With r²SCAN, we obtain for an O atom (bonded to 1 In and 2 Ga; 3.51 Å from the defect) at an O vacancy holding one H (charge +1; as H on metal; the missing O was bonded to 1 In, 1 Ga and 2 Zn; nearest metals Ga at 1.9 Å, In at 2.3 Å, Zn at 2.6 Å, Zn at 3.1 Å and In at 3.6 Å) in amorphous InGaZnO4 (a-InGaZnO4) (remark: such values missed their lab check; a learned potential made the glass; includes a lasting rearrangement of the glass) a quadrupole coupling C_Q of ¹⁷O of 3.44 MHz and a field-gradient asymmetry η of 0.81.